First-principles data

r2SCAN meta-GGA predicts that monoclinic Ge2Sc2Te5 (space group Cm) has a computed band gap of 0.89 eV.
DFT (PBE) gives Sn2Ge5Si5 (space group P3m1) (+2% uniaxial strain along [11-20]) a lattice constant a of 4.098 Å, a lattice constant c of 20.02 Å, a density of 4.175 g/cm³, a mean distance to the nearest neighbour of 2.467 Å, a shortest distance from Si to its first shell of neighbours of 2.354 Å and a longest distance from Si to its first shell of neighbours of 2.624 Å.
r2SCAN meta-GGA gives monoclinic NaHSeO4 (space group P2_1/c) (uniaxially strained by +2.4% along [001], zero transverse strain) an energy relative to the unstrained cell of 0.596 meV/atom and a uniaxial stress, positive in tension of 0.998 GPa.
GLLB-SC gives monoclinic Cs2LiGaH4F2 (space group C2/m) (uniaxially strained by +2% along [001], zero transverse strain) a computed smallest direct gap of 5.247 eV.
r2SCAN meta-GGA predicts that tetragonal TaRu2Al (space group P4/mmm) (applied [100]–[001] shear of +0.75%) has a mean distance to the nearest neighbour of 2.652 Å, a shortest distance from Ta to its first shell of neighbours of 2.675 Å and a longest distance from Ta to its first shell of neighbours of 2.687 Å.
DFT (PBE) gives trigonal MgHg3Zn2S6 (space group P3m1) (uniaxial strain ∥ [0001]: -2.25%) a lattice constant a of 4.091 Å, a lattice constant c of 19.63 Å, a density of 5.538 g/cm³, a mean distance to the nearest neighbour of 2.441 Å, a shortest distance from Zn to its first shell of neighbours of 2.332 Å and a longest distance from Zn to its first shell of neighbours of 2.449 Å.
PET-OMAD-S (machine-learned potential) gives In2Ga5AlP8 (space group P3m1) a bulk modulus of 74 GPa.
r2SCAN meta-GGA gives trigonal ScGa2BN4 (space group P3m1) a hole mass (harmonic mean over directions) of 0.802 m_e.
PBE+D3(BJ) predicts that CuSe (space group F-43m) has a formation energy of -0.05 eV per atom. Experiment gives CuSe (α, P63/mmc) a formation enthalpy of -39.5 kJ/mol (298.15 K, direct synthesis calorimetry).
PET-OMat-S (machine-learned potential) gives Sn3GeSi2N8 (space group Pm) (+1.5% uniaxial strain along [010]) an energy relative to the unstrained cell of 2.808 meV/atom and a uniaxial stress, positive in tension of 4.203 GPa.
DFT (PBEsol) predicts that monoclinic ZrTi3Si2Ge2 (space group Pm) has a formation energy of -0.78 eV per atom.
PET-OMat-S (machine-learned potential) gives monoclinic FePdGeSi (space group P2_1) (remark: without LO-TO splitting) a highest zone-center phonon of 382 cm⁻¹.
PBE+D3(BJ) gives trigonal ZrTiS4 (space group P-3m1) (+3% equibiaxial strain in (0001), other strain components zero) a mean distance to the nearest neighbour of 2.511 Å, a shortest distance from Zr to its first shell of neighbours of 2.552 Å and a longest distance from Zr to its first shell of neighbours of 2.552 Å.
PET-OMat-S (machine-learned potential) predicts that orthorhombic Nb2Si2CGe3 (space group Amm2) (remark: without LO-TO splitting) has a highest zone-center phonon of 745 cm⁻¹.
DFT (PBEsol) predicts that orthorhombic In4NAs3 (space group Amm2) has a density of states within about 0.2 eV of the Fermi level of 0.175 states/eV per atom.
DFT (PBE) gives tetragonal Sr2AgO4 (space group I4/mmm) a lattice constant a of 4.097 Å, a lattice constant c of 12.47 Å, a density of 5.508 g/cm³, a mean distance to the nearest neighbour of 2.157 Å, a shortest distance from Sr to its first shell of neighbours of 2.424 Å and a longest distance from Sr to its first shell of neighbours of 2.912 Å.